Within r2SCAN+rVV10, a neutral O atom on P's site in H-covered, 2×2-reconstructed GaP(001) surface (every dimer bearing a single H, lateral cell area of 1.18 nm²) (remark: this method missed its lab check; includes a rearrangement of the surface; the dopant has lost some of that site's bonds) is found to have a segregation energy from the ninth atomic layer to the top atomic layer (a covered site) (negative if favourable) of -1.30 eV, a segregation energy from the ninth atomic layer to the top atomic layer (a threefold site next to one anion) (negative if favourable) of -0.87 eV and a segregation energy from the ninth to the fifth atomic layer (negative if favorable) of -0.28 eV.